First-principles data

A neutral Zn monovacancy ($\mathrm{V_{Zn}}$) (14-fold site) in tetragonal Ge1 Ru4 Sn1 Zn2 (P4/mmm) (32-atom cell, from the pure elements) was studied in r²SCAN+SOC (remark: doubtful: it includes the strain energy of another functional's geometry), where its defect formation energy equals 1.95 eV.
Within r²SCAN+rVV10, a neutral K monovacancy ($\mathrm{V_{K}}$) (9-fold site) in orthorhombic As4 K7 Ta1 (Pmn2$_1$) (24-atom cell, from the pure elements) is found to have a defect formation energy of 1.23 eV.
Within PET-OMat-S (machine-learned potential), neutral Cr on the Pt site ($\mathrm{Cr_{Pt}}$) in tetragonal Cr1 Mn2 Pt1 (P4/mmm) (32-atom cell, from the pure elements) is found to have a defect formation energy of 1.80 eV.
Neutral Ag on the Na site ($\mathrm{Ag_{Na}}$) (site 2 of 2) in rhombohedral Ag1 Br6 Na2 Sb1 (R3) (40-atom cell, from the pure elements) was studied in SevenNet-l3i5 (machine-learned potential), where its defect formation energy equals 2.54 eV.
A neutral Rb monovacancy ($\mathrm{V_{Rb}}$) (next to 4 Cu, 4 S and 1 Te) in orthorhombic Cu2 Rb2 S1 Te1 (Amm2) (36-atom cell, from the pure elements) was studied in GGA-PBEsol, where its defect formation energy equals 2.48 eV.
A neutral O monovacancy ($\mathrm{V_{O}}$) (site 2 of 2) in trigonal O1 Zr2 (P$\bar{3}$1m) (27-atom cell, Zr-rich) was studied in DFT-LDA (remark: doubtful: it includes the strain energy of another functional's geometry), where its defect formation energy equals -0.11 eV.
A neutral Ir monovacancy ($\mathrm{V_{Ir}}$) (site 1 of 3) in tetragonal As3 Co1 Ir4 La2 (P$\bar{4}$m2) (30-atom cell, from the pure elements) was studied in GGA-PBEsol, where its defect formation energy equals 0.69 eV.
A neutral As interstitial ($\mathrm{As_{i}}$) in monoclinic As1 Cl2 Hg2 (C2/m) (40-atom cell, from the pure elements) was studied in PBEsol+D3(BJ) (remark: doubtful: it includes the strain energy of another functional's geometry), where its defect formation energy equals 1.28 eV.
Within HSE, a neutral Mg monovacancy ($\mathrm{V_{Mg}}$) (next to 4 S) in monoclinic Mg2 S3 Se1 Zn2 (Pm) (32-atom cell, from the pure elements) (remark: doubtful: it includes the strain energy of another functional's geometry) is found to have a defect formation energy of 6.86 eV.
Within HSE, a neutral Ge interstitial ($\mathrm{Ge_{i}}$) in tetragonal Ba1 Ge3 Mg4 (P4/mmm) (32-atom cell, from the pure elements) (remark: doubtful: it includes the strain energy of another functional's geometry) is found to have a defect formation energy of 1.48 eV.
Within GGA-PBEsol, neutral Tl on the Ag site ($\mathrm{Tl_{Ag}}$) in cubic Ag1 Cl6 Pd1 Tl2 (Fm$\bar{3}$m) (40-atom cell, from the pure elements) is found to have a defect formation energy of -0.41 eV.
A neutral Mg monovacancy ($\mathrm{V_{Mg}}$) in orthorhombic Cr1 Ga1 Mg1 S4 (Imma) (28-atom cell, from the pure elements) was studied in r²SCAN+rVV10, where its defect formation energy equals 5.19 eV.
Within r²SCAN+rVV10, neutral Al on the Mo site ($\mathrm{Al_{Mo}}$) (next to 9 Al and 3 Ni) in triclinic Al9 Mo2 Ni1 (P1) (36-atom cell, from the pure elements) is found to have a defect formation energy of -0.18 eV.
A neutral Co monovacancy ($\mathrm{V_{Co}}$) in hexagonal C1 Co1 Zr1 (P$\bar{6}$2m) (27-atom cell, from the pure elements) was studied in HSE (remark: doubtful: it includes the strain energy of another functional's geometry), where its defect formation energy equals 0.77 eV.
A neutral Rh monovacancy ($\mathrm{V_{Rh}}$) (site 2 of 3) in tetragonal Ge3 Hf1 La2 Rh4 (P$\bar{4}$m2) (30-atom cell, from the pure elements) was studied in r²SCAN+SOC (remark: doubtful: it includes the strain energy of another functional's geometry), where its defect formation energy equals 2.19 eV.
A neutral Rh monovacancy ($\mathrm{V_{Rh}}$) in tetragonal Ga1 Hf1 Rh2 (I4/mmm) (32-atom cell, from the pure elements) was studied in PET-OMat-S (machine-learned potential), where its defect formation energy equals 2.14 eV.
A neutral Ba interstitial ($\mathrm{Ba_{i}}$) in cubic Ba2 Nb1 O6 Ti1 (Fm$\bar{3}$m) (30-atom cell, from the pure elements) was studied in MS-B86bl (remark: doubtful: it includes the strain energy of another functional's geometry), where its defect formation energy equals 10.97 eV.
Within MACE-MPA-0 (machine-learned potential), a neutral As monovacancy ($\mathrm{V_{As}}$) (site 3 of 4) in orthorhombic As2 Ga1 In2 Sb1 (Pmm2) (24-atom cell, from the pure elements) is found to have a defect formation energy of 2.08 eV.
Within PET-OMat-S (machine-learned potential), a neutral Ba monovacancy ($\mathrm{V_{Ba}}$) (site 1 of 2) in trigonal Ba3 O9 Ti2 Zr1 (P$\bar{3}$m1) (30-atom cell, from the pure elements) is found to have a defect formation energy of 8.07 eV.
A neutral Sc interstitial in ScPd5Si (P4/mmm) (28-atom cell, from the pure elements) was studied in r²SCAN, where its defect formation energy equals -0.56 eV.
Within TM, a neutral Si monovacancy ($\mathrm{V_{Si}}$) in cubic Co3 Si1 (Pm$\bar{3}$m) (32-atom cell, Co-rich) (remark: doubtful: it includes the strain energy of another functional's geometry) is found to have a defect formation energy of 2.68 eV.
Within HSE, a neutral Zn-on-Zr antisite in Zr4ZnGa (P4/mcc) (24-atom cell, from the pure elements) (remark: doubtful: it includes the strain energy of another functional's geometry) is found to have a defect formation energy of 0.74 eV.
A neutral Sr vacancy (next to 5 Ga and 3 Ir) in Sr2IrGa2 (C2/m) (30-atom cell, from the pure elements) was studied in HSE (remark: doubtful: it includes the strain energy of another functional's geometry), where its defect formation energy equals 2.20 eV.
A neutral Ta-on-Cr antisite in Ta2CrFe3 (R-3m) (24-atom cell, from the pure elements) was studied in rMS-RPBEl (remark: doubtful: it includes the strain energy of another functional's geometry), where its defect formation energy equals -0.34 eV.
A neutral Sb monovacancy ($\mathrm{V_{Sb}}$) (next to 3 Al and 1 Ga) in monoclinic Al2 As5 Ga5 Sb2 (Cm) (42-atom cell, from the pure elements) was studied in r²SCAN (remark: doubtful), where its defect formation energy equals 2.78 eV.
Neutral S on the Pt site ($\mathrm{S_{Pt}}$) (next to 3 S, 1 Se and 2 Te) in monoclinic Pt2 S2 Se1 Te1 (Cm) (36-atom cell, from the pure elements) was studied in vdW-DF2 (remark: doubtful: it includes the strain energy of another functional's geometry), where its defect formation energy equals 1.45 eV.
Neutral Au on the As site ($\mathrm{Au_{As}}$) in tetragonal As2 Au4 Sr1 (P4$_2$/mnm) (28-atom cell, from the pure elements) was studied in GAM (remark: doubtful: it includes the strain energy of another functional's geometry), where its defect formation energy equals 0.03 eV.
Within MACE-MPA-0 (machine-learned potential), a neutral Si monovacancy ($\mathrm{V_{Si}}$) (site 2 of 3) in monoclinic La3 Si4 Sr3 (C2) (30-atom cell, from the pure elements) is found to have a defect formation energy of 1.97 eV.
Within HSE, a neutral Se vacancy (site 4 of 5) in Sn2BiSbSe5 (Cm) (36-atom cell, from the pure elements) (remark: doubtful: it includes the strain energy of another functional's geometry) is found to have a defect formation energy of 1.77 eV.
Within r²SCAN+D3(BJ)-ATM, a neutral Cd interstitial ($\mathrm{Cd_{i}}$) in monoclinic Cd1 Hg1 Te8 Zn6 (Cm) (32-atom cell, from the pure elements) is found to have a defect formation energy of 0.82 eV.
Within mBEEF, neutral Mo on the Ge site ($\mathrm{Mo_{Ge}}$) (next to 4 Ge, 3 Mo and 1 Ta) in monoclinic Ge7 Mo3 Si1 Ta1 (Pm) (24-atom cell, from the pure elements) (remark: doubtful: it includes the strain energy of another functional's geometry) is found to have a defect formation energy of 2.06 eV.
Neutral Fe on the Zr site ($\mathrm{Fe_{Zr}}$) in cubic Fe1 Zr1 (Pm$\bar{3}$m) (32-atom cell, Zr-rich) was studied in MACE-MPA-0 (machine-learned potential), where its defect formation energy equals 1.61 eV.